Calculated properties

Calculations on rhombohedral ZrIn₂PbO₆ [R32] with TPSS yield a ΔHf of -1.83 eV per atom.
Calculations on cubic PtAgMo₆ [Pm-3] with PBEsol yield a ΔHf of 0.10 eV per atom.
Calculations on cubic ZrHfMg₂O₆ [Fm-3m] with PBEsol yield a ΔHf of -2.66 eV per atom.
Calculations on HfO2 [P42/nmc] with PBE (remark: doubtful: it includes the strain energy of another functional's geometry) yield a ΔHf of -3.58 eV per atom. In the lab, HfO2 (monoclinic, P21/c) shows a formation enthalpy of -1144.7 kJ/mol (298 K).
Calculations on tetragonal Ti₂CS₂ [I4/mmm] with LDA (remark: doubtful: it includes the strain energy of another functional's geometry) yield a ΔHf of -0.82 eV per atom.
Calculations on monoclinic Ga₃B₃As₂Sb₄ [Cm] with SCAN (remark: doubtful: it includes the strain energy of another functional's geometry) yield a ΔHf of 0.14 eV per atom.
Calculations on orthorhombic AlNaSTe [Pmm2] with MACE-MPA-0 (machine-learned potential) yield a ΔHf of -0.87 eV per atom.
With PET-OMAD-S (machine-learned potential), we obtain for trigonal Bi₂Au₃ [P-3m1] (remark: doubtful: it relaxed to a cell whose proportions differ from the given one's by over 8%) a ΔHf of 0.02 eV per atom.